Computed values

intermetallic RhAg$_8$ (110) (space group I4/mmm), thickness t = 12.0 Å | DFT-HSE06 | work function φ: 4.12 eV
Y$_2$Pt$_4$Al$_3$Ge (yttrium platinum aluminum germanide) (space group P$\bar{4}$m2), neutral $\mathrm{Va_{Pt}}$ center (site 1 of 3), supercell size: 30 atoms, reference: pure elements | DFT-r2SCAN | defect formation energy: 2.49 eV